Within HSEsol, GeTa2(100) surface (Pnma) (10.2 Å film) is found to have a near-Fermi-level density of states (DOS, window half-width ≈ 0.2 eV) of 0.400 states/eV per atom.
Within HSE06, the (100) surface of CaPdCd (Pnma) (10.8 Å film) is found to have a near-Fermi-level density of states (DOS, window half-width ≈ 0.2 eV) of 0.421 states/eV per atom.
Within r²SCAN, Au6In2Sn (C2/m) is found to have a cell length a of 4.923 Å, a b lattice parameter of 16.84 Å, a lattice constant c of 4.919 Å, a theoretical density of 14.16 g cm⁻³, an avg. NN distance rNN of 2.812 Å and a conventional unit cell angle β of 118.4 °.
beta-HfMo2O8 (C2/c) was studied in HSE06, where its calculated largest eigenvalue gap in the neighborhood of the Fermi level equals 4.443 eV and its calculated energy of the lowest unoccupied state relative to the highest occupied state equals 4.443 eV.
AuPt(10-10) surface (P63/mmc) (7.3 Å film) was studied in HSE06, where its calculated E_gap equals 0.00 eV. Experiment gives bulk Au0.5Pt0.5 (alloy) a band gap of 0 eV (metallic, no gap).
Within r²SCAN, a Ga_Ge center (site 1 of 3) in Ge4Ni3PdSr2 (C222) (1 in 12) is found to have a near-Fermi-level density of states (DOS, window half-width ≈ 0.4 eV) of 0.575 states/eV per atom.
Within LDA, BaRhIrSn2 (P4/nmm) (remark: doubtful: it includes the strain energy of another functional's geometry) is found to have a heat of formation of -0.54 eV/atom.
Within SevenNet-l3i5 (machine-learned potential), B substituting for Si (site 2 of 3) in Si7CGe6 (R3) (1 in 14) is found to have an energy of substitution of 0.90 eV.
Within SevenNet-l3i5 (machine-learned potential), CrCsH6MgRb (P3m1) is found to have an isotropic aggregate VS of 1.839 km/s and a Debye characteristic temperature from elastic data of 234.1 K.
A Ba_Sr center in Ca3O4Sr (Pm-3m) (1 in 8) was studied in HSE06, where its calculated largest eigenvalue gap in the neighborhood of the Fermi level equals 4.571 eV and its calculated energy of the lowest unoccupied state relative to the highest occupied state equals 4.571 eV.
Within PBEsol, HfPd4Ti4Zr3 (I4mm) is found to have a heat of formation of -0.47 eV/atom.
Al2Ba3Ge4(010) surface (C2/m) (6.5 Å film) was studied in r²SCAN, where its work function Φ equals 3.18 eV.